Calculated properties

Q: What does HSE06 ΔSCF on r2SCAN+rVV10 geometries give for a C atom (in a molecule with no bond to the surface; bonded to 3 H and O) of intact adsorbed Hf(MeCp)2Me(OMe) on a-SiO$_{2}$ with OH coverage of 4.1 nm⁻² (coverage 0.69 per nm²) (remark: not checked against measurements; one small patch, and a learned potential made the glass; the surface is metastable, as it has a lower form)?
A: The core-level C 1s binding-energy shift (relative to C bonded to 3 H and O in gaseous Hf(MeCp)2Me(OMe)) is 0.12 eV.